DFT results

Crystal	Symmetry	Functional	Volume [Å³/atom]
KZnInBrCl3	Pnma	DFT (r2SCAN)	31.0